Q: What does r2SCAN+rVV10 give for a surface O atom (bonded to H and Si, and to Si of the adsorbate; 0.5 Å below the adsorbate-free surface's top heavy atom) beside intact adsorbed SiH2 on amorphous SiO2 with 4.1 OH groups/nm² (surface coverage 0.69 nm⁻²) (remark: one small patch, and a learned potential made the glass; the surface is metastable, as it has a lower form; at best metastable, as a reacted form is lower)?
A: The bond length O-H is 0.96 Å, the bond length O-Si is 1.68 Å and the bond length O-Si (to the adsorbate) is 1.99 Å.